Computed values

[MACE-MPA-0 (machine-learned potential)] AgAl5 (P1) (remark: without LO-TO splitting): top optical phonon = 261 cm-1
[AM05] BaCuAs (P-6m2), on the lattice of BaCuP (remark: without LO-TO splitting): top optical phonon = 247 cm-1
[PET-OMAD-S (machine-learned potential)] Sc₆AlN₇ (Immm), +1.6% biaxial strain in the (001) plane (remark: without LO-TO splitting): top optical phonon = 683 cm-1
[PBEsol] rocksaline MgMoN₂, +1.6% uniaxial strain along [11-20] (remark: without LO-TO splitting): top optical phonon = 775 cm-1
[PBEsol] Sr3Sc2Cu2O5Se2 (I4/mmm) (remark: without LO-TO splitting): top optical phonon = 738 cm-1
[LDA] LaAlSn (P-6m2) (remark: without LO-TO splitting): top optical phonon = 318 cm-1
[LDA] YAlGa (P-6m2) (remark: doubtful: it relaxed to a cell whose proportions differ from the given one's by over 8%; without LO-TO splitting): top optical phonon = 337 cm-1
[PBEsol] ordered Hg₀.₅Zn₀.₅Se (I-42d), at 4.5 GPa (remark: without LO-TO splitting): top optical phonon = 249 cm-1
[MACE-MPA-0 (machine-learned potential)] W₅Ta₄ (C2/m), on the lattice of W5Mo4 (remark: without LO-TO splitting): top optical phonon = 227 cm-1
[MACE-MPA-0 (machine-learned potential)] TiRu₅Si₄ (P4/mmm) (remark: without LO-TO splitting): top optical phonon = 403 cm-1
[r2SCAN+D3(BJ)] TiAs2S6 (R3), -0.75% biaxial strain in the (0001) plane (remark: without LO-TO splitting): top optical phonon = 418 cm-1
[HSE06] antiperovskite Mn₃PtN (Pm-3m) (remark: not the ground state; without LO-TO splitting): top optical phonon = 587 cm-1